First-principles data

PBEsol predicts that CuAlSeS in P-4 has a volume of 20 Å³ per atom.